{"compound": "barium dititanate (BaTi2O5)", "space_group": "No. 5", "method": "r²SCAN", "mean surface energy of the equilibrium morphology [J m-2]": 0.90, "crystal elongation from the Wulff construction": 1.14, "formation energy of a 5 nm nanoparticle [eV/atom]": -3.292}
{"compound": "Ba4Bi3", "space_group": "No. 220", "system": "face: (1 0 0)", "method": "r2SCAN+rVV10", "remark": "with most of the surface rearranged", "mean surface energy of the equilibrium morphology [J m-2]": 0.54, "dominant facet family's share of the equilibrium crystal shape (ECS) area [%]": 40, "ECS flatness": 1, "crystal elongation from the Wulff construction": 1, "sphericity of the equilibrium crystal shape": 0.96, "formation energy of a 5 nm nanoparticle [eV/atom]": -0.988}
{"compound": "Na2La14Ge7Te8", "space_group": "No. 166", "method": "r²SCAN", "mean surface energy of the equilibrium morphology [J m-2]": 0.37, "dominant facet family's share of the equilibrium crystal shape (ECS) area [%]": 53, "ECS flatness": 3.02, "crystal elongation from the Wulff construction": 1, "formation energy of a 5 nm nanoparticle [eV/atom]": -1.316}
{"compound": "Rb2La2Ti3O10", "space_group": "No. 14", "method": "r²SCAN", "mean surface energy of the equilibrium morphology [J m-2]": 0.33, "dominant facet family's share of the equilibrium crystal shape (ECS) area [%]": 78, "ECS flatness": 6.11, "crystal elongation from the Wulff construction": 1.01, "sphericity of the equilibrium crystal shape": 0.55, "formation energy of a 5 nm nanoparticle [eV/atom]": -3.247}
{"compound": "cubic tin tungstate", "method": "r²SCAN", "mean surface energy of the equilibrium morphology [J m-2]": 0.27, "ECS flatness": 1, "crystal elongation from the Wulff construction": 1, "sphericity of the equilibrium crystal shape": 0.95, "formation energy of a 5 nm nanoparticle [eV/atom]": -1.961}
{"compound": "Cu2HgGeTe4", "space_group": "P21/m", "method": "r2SCAN+rVV10", "mean surface energy of the equilibrium morphology [J m-2]": 0.30, "dominant facet family's share of the equilibrium crystal shape (ECS) area [%]": 33, "ECS flatness": 1.06, "crystal elongation from the Wulff construction": 1.43, "sphericity of the equilibrium crystal shape": 0.85, "formation energy of a 5 nm nanoparticle [eV/atom]": 0.006}
{"compound": "Sn2BiTe", "space_group": "No. 166", "method": "r2SCAN+rVV10", "mean surface energy of the equilibrium morphology [J m-2]": 0.38, "ECS flatness": 1, "crystal elongation from the Wulff construction": 1, "sphericity of the equilibrium crystal shape": 0.91, "formation energy of a 5 nm nanoparticle [eV/atom]": 0.043}
{"compound": "Rb2AgFeF6", "space_group": "No. 225", "method": "r2SCAN+U", "mean surface energy of the equilibrium morphology [J m-2]": 0.41, "ECS flatness": 1, "crystal elongation from the Wulff construction": 1, "sphericity of the equilibrium crystal shape": 0.95, "formation energy of a 5 nm nanoparticle [eV/atom]": -2.528}
{"compound": "HfTi2Hg2C2", "space_group": "No. 166", "method": "r²SCAN", "mean surface energy of the equilibrium morphology [J m-2]": 1.27, "dominant facet family's share of the equilibrium crystal shape (ECS) area [%]": 36, "ECS flatness": 1.72, "crystal elongation from the Wulff construction": 1, "sphericity of the equilibrium crystal shape": 0.83, "formation energy of a 5 nm nanoparticle [eV/atom]": -0.543}
{"compound": "Mg4Zr5", "space_group": "No. 186", "method": "r²SCAN", "mean surface energy of the equilibrium morphology [J m-2]": 1.25, "ECS flatness": 1, "crystal elongation from the Wulff construction": 1.02, "sphericity of the equilibrium crystal shape": 0.94, "formation energy of a 5 nm nanoparticle [eV/atom]": 0.261}
{"compound": "Tl2NpO4", "space_group": "No. 139", "method": "r²SCAN", "mean surface energy of the equilibrium morphology [J m-2]": 0.22, "dominant facet family's share of the equilibrium crystal shape (ECS) area [%]": 71, "ECS flatness": 4.82, "crystal elongation from the Wulff construction": 1, "formation energy of a 5 nm nanoparticle [eV/atom]": -2.080}
{"compound": "MgHf2B3", "space_group": "No. 164", "method": "r²SCAN", "mean surface energy of the equilibrium morphology [J m-2]": 1.66, "dominant facet family's share of the equilibrium crystal shape (ECS) area [%]": 53, "ECS flatness": 2.55, "crystal elongation from the Wulff construction": 1, "sphericity of the equilibrium crystal shape": 0.81, "formation energy of a 5 nm nanoparticle [eV/atom]": -0.585}
{"compound": "BaRh8Ga6Bi2", "space_group": "No. 123", "method": "r²SCAN", "mean surface energy of the equilibrium morphology [J m-2]": 0.62, "dominant facet family's share of the equilibrium crystal shape (ECS) area [%]": 65, "ECS flatness": 3.97, "crystal elongation from the Wulff construction": 1, "sphericity of the equilibrium crystal shape": 0.68, "formation energy of a 5 nm nanoparticle [eV/atom]": -0.550}
{"compound": "BaTa2S4", "space_group": "No. 57", "method": "r2SCAN+rVV10", "remark": "with most of the surface rearranged", "mean surface energy of the equilibrium morphology [J m-2]": 1.01, "dominant facet family's share of the equilibrium crystal shape (ECS) area [%]": 26, "ECS flatness": 1.12, "crystal elongation from the Wulff construction": 1.03, "sphericity of the equilibrium crystal shape": 0.95, "formation energy of a 5 nm nanoparticle [eV/atom]": -1.462}
{"compound": "Y17Zr20N40", "space_group": "No. 166", "method": "PBEsol", "mean surface energy of the equilibrium morphology [J m-2]": 1.03, "dominant facet family's share of the equilibrium crystal shape (ECS) area [%]": 56, "ECS flatness": 2.36, "crystal elongation from the Wulff construction": 1, "sphericity of the equilibrium crystal shape": 0.75, "formation energy of a 5 nm nanoparticle [eV/atom]": -1.682}
{"compound": "HfMo6S14I4Br2Cl6", "space_group": "No. 12", "method": "r2SCAN+D4", "mean surface energy of the equilibrium morphology [J m-2]": 0.21, "dominant facet family's share of the equilibrium crystal shape (ECS) area [%]": 46, "ECS flatness": 1.7, "crystal elongation from the Wulff construction": 1.02, "formation energy of a 5 nm nanoparticle [eV/atom]": -0.862}
{"compound": "Zr5Cd4PbB8", "space_group": "No. 160", "method": "r²SCAN", "mean surface energy of the equilibrium morphology [J m-2]": 0.93, "dominant facet family's share of the equilibrium crystal shape (ECS) area [%]": 68, "crystal elongation from the Wulff construction": 1}
{"compound": "Cs3Nb9Sb7", "space_group": "No. 38", "method": "r2SCAN+rVV10", "mean surface energy of the equilibrium morphology [J m-2]": 0.27, "dominant facet family's share of the equilibrium crystal shape (ECS) area [%]": 80, "ECS flatness": 6.86, "crystal elongation from the Wulff construction": 1.08, "formation energy of a 5 nm nanoparticle [eV/atom]": -0.256}
{"compound": "Zr2InCBi", "space_group": "R3m", "method": "r²SCAN", "mean surface energy of the equilibrium morphology [J m-2]": 0.45, "dominant facet family's share of the equilibrium crystal shape (ECS) area [%]": 70, "ECS flatness": 4.61, "crystal elongation from the Wulff construction": 1, "sphericity of the equilibrium crystal shape": 0.61, "formation energy of a 5 nm nanoparticle [eV/atom]": -0.484}
{"compound": "Cr2ZrTe4", "space_group": "No. 11", "method": "r2SCAN+rVV10", "mean surface energy of the equilibrium morphology [J m-2]": 0.56, "dominant facet family's share of the equilibrium crystal shape (ECS) area [%]": 32, "ECS flatness": 1.36, "crystal elongation from the Wulff construction": 1.13, "sphericity of the equilibrium crystal shape": 0.88, "formation energy of a 5 nm nanoparticle [eV/atom]": -0.548}
{"compound": "ordered LaTa1.5Nb1.5O9", "space_group": "No. 174", "method": "r²SCAN", "mean surface energy of the equilibrium morphology [J m-2]": 0.43, "ECS flatness": 1, "crystal elongation from the Wulff construction": 2.08, "formation energy of a 5 nm nanoparticle [eV/atom]": -2.871}
{"compound": "La5Ni2Ga2Si4ClF", "space_group": "No. 160", "method": "r2SCAN+rVV10", "mean surface energy of the equilibrium morphology [J m-2]": 0.67, "dominant facet family's share of the equilibrium crystal shape (ECS) area [%]": 59, "ECS flatness": 3.23, "crystal elongation from the Wulff construction": 1, "sphericity of the equilibrium crystal shape": 0.74, "formation energy of a 5 nm nanoparticle [eV/atom]": -1.112}
{"compound": "NaCa2MgCo3Si3", "space_group": "No. 129", "method": "r2SCAN+rVV10", "mean surface energy of the equilibrium morphology [J m-2]": 0.65, "dominant facet family's share of the equilibrium crystal shape (ECS) area [%]": 70, "ECS flatness": 4.56, "crystal elongation from the Wulff construction": 1, "sphericity of the equilibrium crystal shape": 0.64, "formation energy of a 5 nm nanoparticle [eV/atom]": -0.262}
{"compound": "yttrium carbodiimide (Y2(CN2)3)", "space_group": "No. 167", "method": "r²SCAN", "mean surface energy of the equilibrium morphology [J m-2]": 0.56, "dominant facet family's share of the equilibrium crystal shape (ECS) area [%]": 93, "ECS flatness": 1, "crystal elongation from the Wulff construction": 1.72, "sphericity of the equilibrium crystal shape": 0.79, "formation energy of a 5 nm nanoparticle [eV/atom]": -0.842}